the study of a defect in DD-RSH-CAM (with r2SCAN+rVV10's lattice and size correction) predicts that interstitial H in Ag2PbO2 (C2/c) has a H⁺ interstitial formation energy for EF at the top of the valence band (DD-RSH-CAM, chemical potential set by H2 gas) of -0.99 eV.